First-principles data

formula	system	method	remark	¹⁷O quadrupole coupling C_Q (eQV_zz/h) [MHz]
InGaZnO4 with an amorphous structure	O atom (bonded to 1 In, 2 Ga and 1 Zn; 2.78 Å from the defect) at an O vacancy holding two H (charge +2; as one H on metal and a hydroxyl; the missing O was bonded to 2 Ga and 1 Zn; nearest metals Ga at 1.8 Å, Ga at 1.9 Å, Zn at 2.5 Å, Zn at 3.9 Å and Ga at 3.9 Å)	HSE06 on r2SCAN geometries	such values missed their lab check; a learned potential made the glass	3.76